Simulation summary

* beta-Si3N4 [P63/m], P on N's site, 6h N site, charge +1, 1 unpaired electron: PBEsol (remark: its small supercell probably lowers the symmetry) separation between the phosphorus atom and each of its 2 nearest silicon atoms 2.10 Å, d(P–Si) for the 3rd nearest Si atom 2.18 Å